DFT results

Crystal; Space group; Theory; Theoretical band gap [eV]
Hf3TiSe8; P-3m1; HSE06+D3(BJ); 0.79
hexagonal Ag6CaY2; #191; GGA-PBEsol; 0.00